Simulation summary

When B diffusion along the Σ5 (310)[001] symmetric tilt grain boundary in fcc Ir is calculated with GGA-PBEsol (remark: the same calculation in r2SCAN missed its lab check), the ΔE_seg (reference: most stable solute site in bulk Ir, negative = segregation favored) is -1.95 eV.